First-principles data

DFT (r2SCAN) run on Hf2ZrS6 (Cm), +1% uniaxial strain along [100] finished: frequency of the lowest Γ-point optical mode (negative values denote imaginary frequencies) = 60.62 cm^-1, average high-frequency dielectric constant = 8.663, direction-averaged n(0) = 2.943